* near-interface H interstitial in GeO2/Ge(001), 0.8 Å into the amorphous GeO2 from interface 1, bonded to 1 O at charge +1, bonded to 1 O at charge -1: HSE06 hybrid DFT (remark: one site in one model; includes a wider rearrangement of the stack; the H stays a proton, with its electrons on the stack's own atoms; this method missed its lab check) E(+1/-1) − EV, with EV of Ge 0.62 eV, (+1/-1) charge transition level below the CBM of Ge 0.05 eV, thermodynamic charge-state transition energy (+1/-1) measured from the valence band top of amorphous GeO2 4.15 eV, thermodynamic transition level (+1/-1), energy below the conduction band minimum of amorphous GeO2 1.04 eV
* a Ge dangling bond (backed by two Ge and one O) with P in place of the Ge near the interface of Al2O3 on Ge(001), 0.8 Å into the Ge from interface 1, the upper (001) face of Ge against Al2O3: TASK (remark: one site in one model; the same calculation in HSE06 missed its lab check) E(0/-2) − EV, with EV of Ge 0.43 eV